Calculated properties

1. ordered Bi2Te1.5Se1.5 [R3m]: r2SCAN+D4 B_0 29 GPa
2. intermetallic TaMn [Pm-3m]: DFT (r2SCAN) B_0 254 GPa
3. NaTaN2 [I-42d]: DFT (r2SCAN) B_0 72 GPa
4. cesium gadolinium cadmium selenide (CsGdCdSe3) [Cmcm]: DFT (r2SCAN) B_0 24 GPa
5. nickel sulfate (NiSO4) [Pnma]: r2SCAN+U B_0 92 GPa
6. As2Te2S [R-3m]: r2SCAN+rVV10 B_0 37 GPa
7. copper arsenide (Cu5As) [Cmmm]: r2SCAN+rVV10 B_0 151 GPa
8. intermetallic Li3AuTl2 [P4/mmm]: DFT (r2SCAN) B_0 38 GPa